Within r2SCAN+rVV10, a short-circuited Mo(110)/Hf₀.₅Zr₀.₅O₂(001)/Mo(110) capacitor with a polar Pca2_1 film (8 cation planes thick, ordered alloy, bcc Mo strained to fit the film, abrupt single-domain model, polarization counted from cubic fluorite, with W in place of all the outermost cations and 1 O added for each outermost cation at its top interface, polarized away from the top interface, planes counted from the interface that the polarization points away from) (remark: not checked against measurements; the film became distorted at an interface) is found to have a mean cation Bader charge in cation plane 7 of 2.66 e and a mean cation Bader charge in cation plane 8 of 2.30 e.
Within r2SCAN+rVV10, the short-circuited Pt/KNbO₃/Pt heterostructure (tetragonal P4mm film, all layers (001)-oriented) (17 cation planes thick, ending in NbO2, fcc Pt strained to fit the film, abrupt single-domain model, planes counted from the interface that the polarization points away from) (remark: not checked against measurements) is found to have a mean cation Bader charge in cation plane 7 of 2.86 e, a mean cation Bader charge in cation plane 8 of 0.83 e, a mean cation Bader charge in cation plane 9 of 2.86 e, a mean cation Bader charge in cation plane 10 of 0.83 e, a mean cation Bader charge in cation plane 11 of 2.86 e and a mean cation Bader charge in cation plane 12 of 0.83 e.
Within r2SCAN+rVV10, a short-circuited metal-insulator-metal stack (metal: Ir(110), insulator: wurtzite Al₀.₆₇Sc₀.₃₃N(0001)) (8-cation-plane alloy film, zigzag-chain minority-cation order, Ir (fcc) strained to match, abrupt contacts, single-domain state, planes indexed from the contact P points away from) (remark: not checked against measurements) is found to have a mean cation Bader charge in cation plane 7 of 2.22 e and a mean cation Bader charge in cation plane 8 of 2.16 e.
the short-circuited IrO₂(100)/Pca2_1-Hf₀.₅Zr₀.₅O₂(001)/IrO₂(100) heterostructure with each electrode terminated by its O plane (8 cation planes thick, ordered alloy, rutile IrO2 strained to fit the film, abrupt single-domain model, polarization counted from cubic fluorite, polarized from bottom to top, with one O vacancy in the outermost layer at the top interface, one per 79 Å², neutral cell, planes counted from the interface that the polarization points away from) was studied in r2SCAN+rVV10 (remark: not checked against measurements; the film became distorted at an interface), where its mean cation Bader charge in cation plane 7 equals 2.66 e and its mean cation Bader charge in cation plane 8 equals 2.61 e.
Within r2SCAN+rVV10, a shorted capacitor of tetragonal (P4mm) PbTiO3 (001) between Pt(001) electrodes (17 cation planes thick, ending in PbO, at -1% biaxial strain, fcc Pt strained to fit the film, abrupt single-domain model, planes counted from the interface that the polarization points away from) (remark: not checked against measurements) is found to have a mean cation Bader charge in cation plane 7 of 1.43 e, a mean cation Bader charge in cation plane 8 of 2.28 e, a mean cation Bader charge in cation plane 9 of 1.43 e, a mean cation Bader charge in cation plane 10 of 2.28 e, a mean cation Bader charge in cation plane 11 of 1.43 e and a mean cation Bader charge in cation plane 12 of 2.28 e.
Within r2SCAN+rVV10, the short-circuited VN(111)/Pca2_1-Hf₀.₅Zr₀.₅O₂(001)/VN(111) heterostructure with each electrode terminated by its N plane (8 cation planes thick, ordered alloy, rock-salt VN strained to fit the film, abrupt single-domain model, polarization counted from cubic fluorite, planes counted from the interface that the polarization points away from) (remark: not checked against measurements; an electrode reconstructed) is found to have a mean cation Bader charge in cation plane 7 of 2.66 e and a mean cation Bader charge in cation plane 8 of 2.58 e.
a short-circuited metal-insulator-metal stack (metal: Pt(111), insulator: wurtzite Al₀.₆₇Sc₀.₃₃N(0001)) (8 cation planes thick, ordered alloy with zigzag chains of the rarer cation, fcc Pt strained to fit the film, single domain, with 1 N added for each outermost cation at its top interface, polarized toward the top interface, planes counted from the interface that the polarization points away from) was studied in r2SCAN+rVV10 (remark: not checked against measurements), where its mean cation Bader charge in cation plane 7 equals 2.23 e and its mean cation Bader charge in cation plane 8 equals 2.24 e.
a shorted capacitor of wurtzite AlN (0001) between Al(111) electrodes (10 cation planes thick, fcc Al strained to fit the film, abrupt single-domain model, planes counted from the interface that the polarization points away from) was studied in r2SCAN+rVV10 (remark: not checked against measurements; an electrode reconstructed), where its mean cation Bader charge in cation plane 7 equals 2.40 e, its mean cation Bader charge in cation plane 8 equals 2.40 e, its mean cation Bader charge in cation plane 9 equals 2.40 e and its mean cation Bader charge in cation plane 10 equals 2.13 e.